Compound & System & Method & Remark & Result \\
\hline
(0001)-oriented β-Si$_3$N$_4$ whose surface, originally holding 6.0 F and 6.0 NH per nm², has lost 1.3 N/nm² and gained 3 F for every N lost & reaction N(surface) + 3 HF(g) → 3 F(surface) + NH3(g), surface unit cell of 1.50 nm² & r2SCAN+rVV10 & not checked against measurements; a rebuilt layer, which a real surface needn't reach & mean reaction energy between zero coverage and this coverage -2.43 eV; incremental reaction energy, averaged from 0.7 per nm² up to this coverage -2.21 eV \\
initially bare amorphous HfO2, after replacing 2.5 O per nm² by S & reaction O(surface) + H2S(g) → S(surface) + H2O(g), 1.20 nm² cell & HSE06//r2SCAN+rVV10 & not checked against measurements; a rebuilt layer, which a real surface needn't reach; one patch of a glass that a learned potential made & mean reaction energy between zero coverage and this coverage -0.23 eV; incremental reaction energy, averaged from 0.8 per nm² up to this coverage -0.11 eV \\
H-terminated Si(100)-(2×1), one H per dimer atom, after substituting I for 3.4 H per nm² & reaction H(surface) + 1/2 I2(g) → I(surface) + 1/2 H2(g), surface unit cell of 1.18 nm² & rev-vdW-DF2//r2SCAN+rVV10 & r2SCAN+rVV10 missed its lab check on metals & mean reaction energy between zero coverage and this coverage -0.97 eV \\
restructured amorphous SiO$_2$ bearing OH groups, of which 4.1 per nm² have been replaced with fluorine & reaction OH(surface) + 1/2 F2(g) → F(surface) + 1/2 O2(g) + 1/2 H2(g), surface unit cell of 1.45 nm² & RPBE//r2SCAN+rVV10 & not checked against measurements; a rebuilt layer, which a real surface needn't reach; one patch of a glass that a learned potential made & mean reaction energy between zero coverage and this coverage -0.68 eV \\
initially bare Cu(110), after adsorbing 8.4 Br per nm² & reaction 1/2 Br2(g) → Br(surface), 0.72 nm² cell & r2SCAN+rVV10 & this method missed its lab check & mean reaction energy between zero coverage and this coverage -2.11 eV; incremental reaction energy, averaged from 5.6 per nm² up to this coverage -1.53 eV \\
O-adsorbed Al(111) (θ = 4.8 O/nm², initially adsorbate-free surface) & reaction O(g) → O(surface), surface unit cell of 0.83 nm² & rev-vdW-DF2//r2SCAN+rVV10 & r2SCAN+rVV10 missed its lab check & mean reaction energy between zero coverage and this coverage -7.70 eV \\
initially bare Mo(110), after adsorbing 14.3 S per nm² & reaction H2S(g) → S(surface) + H2(g), 0.84 nm² cell & rev-vdW-DF2//r2SCAN+rVV10 & r2SCAN+rVV10 missed its lab check; a rebuilt layer, which a real surface needn't reach & mean reaction energy between zero coverage and this coverage -1.83 eV \\
initially bare rutile TiO2(110), after replacing 5.2 O per nm² by 2 F each & reaction O(surface) + 2 HF(g) → 2 F(surface) + H2O(g), 1.15 nm² cell & RPBE//r2SCAN+rVV10 & not checked against measurements; sensitive to the slab's thickness & mean reaction energy between zero coverage and this coverage -1.03 eV; incremental reaction energy, averaged from 3.5 per nm² up to this coverage -0.73 eV \\